Calculated properties

O vacancy with extra NH, near the a-Al2O3/a-InGaZnO4 interface, 0.4 Å into the a-Al2O3 from interface 2; HSE06 (remark: one site in one model; shallow levels aren't counted; the passivant doesn't stay bonded at the defect; includes a wider rearrangement of the stack; a charge that is stable in HSE06 wasn't tried in r2SCAN); stable charge with the Fermi level at the VBM of amorphous InGaZnO4: 4 e; stable charge with the Fermi level at the CBM of amorphous InGaZnO4: 0.00 e
a-InGaZnO4 obtained at a quenching rate of 270 K ps⁻¹, Zn atom (neighbours O at 1.87, 1.90 and 1.93 Å; nearest metal In at 2.99 Å; 1.94 Å from the defect) at an O vacancy (charge +2; the missing O was bonded to 1 In and 3 Zn; nearest metals Zn at 1.9 Å, Zn at 2.1 Å, In at 2.6 Å, Zn at 2.9 Å and Ga at 3.3 Å); LAK ΔSCF on r2SCAN geometries (remark: not checked against measurements; a learned potential made the glass; includes a lasting rearrangement of the glass; without the cell's charged background, about 0.2 eV higher per unit of positive charge); core-level Zn 2p binding-energy shift (relative to its element's mean in the defect-free film): 0.46 eV
non-crystalline HfO2 with 6.7 surface OH groups per square nanometer, HfI4 adsorbed on a full inhibitor layer of aniline (bound by aniline + OH* → C6H6N* + H2O; 4.2 per nm²), less one molecule per cell,, 1.19 nm² surface unit cell; transition-state theory on r2SCAN+rVV10 (remark: not checked against measurements; one patch of a glass that a learned potential made; with estimated vibrations); Arrhenius activation energy of molecular desorption (250 °C): 0.58 eV; log10 of the prefactor of molecular desorption in s⁻¹ (250 °C): 17.8; log10 of the rate constant of molecular desorption in s⁻¹ (150 °C): 10.9; log10 of the rate constant of molecular desorption in s⁻¹ (250 °C): 12.2; log10 of the rate constant of molecular desorption in s⁻¹ (350 °C): 13.1
Si(111) with one H on each top Si atom, etch step (*Si)3SiBr + Br(g) → (*Si)2SiBr2 + *Si• (Br• breaking the Si-Si back bond), surface unit cell of 1.15 nm²; RPBE//r2SCAN+rVV10 (remark: r2SCAN+rVV10 missed its lab check on barriers; a barrierless path may exist; its electronic state is in doubt; semilocal DFT tends to lower or remove radicals' barriers; the etchant has already bound at the start; the saddle may be that of another motion); activation barrier (from the start of the path): 0.61 eV; overall barrier (largest rise from any state to a later one): 0.61 eV
amorphous 1:2:1 indium-gallium-zinc oxide, O atom (bonded to 1 In and 2 Ga at 1.82 to 2.24 Å), undefected host, quenched structure no. 4; r2SCAN with semicore states (remark: such values missed their lab check; a learned potential made the glass); quadrupole coupling C_Q of ¹⁷O: 5.62 MHz
gaseous CH3CO, name: acetyl radical; binary-encounter-Bethe (BEB) theory on Hartree-Fock orbitals with an ωB97M-V threshold (remark: not checked against measurements); electron energy at the peak of the ionization cross section: 86 eV
the aqueous oxidation of the Si-C bond of Si(OH)3-CH3 (a cluster model of a low-k organosilicate) by H2O2, 3 further explicit waters, etchant at 1 mol/L, multistep oxidation; LC-ωPBE-D3(BJ)/SMD//B3LYP-D4 (remark: this method missed its lab check; the change with temperature is unreliable); log10 of the Eyring rate per bond in s⁻¹ (80 °C, 1 mol/L of etchant): -18.3
α-Al2O3 (R-3c), C on O's site, charge +4, C relaxed off the site, like an interstitial beside a vacancy, no free-carrier scattering, 1e20 defects/cm³, 300 K, relaxation-time approximation; HSE06 (partly with r2SCAN force constants) + T-matrix and Boltzmann transport (remark: the same calculation in r2SCAN missed its lab check on dopants that give free carriers; the defect's scattering is probably a little low); phonon frequency (below which 50% of the heat is carried): 3.6 THz; phonon mean free path (below which 50% of the heat is carried): 72 nm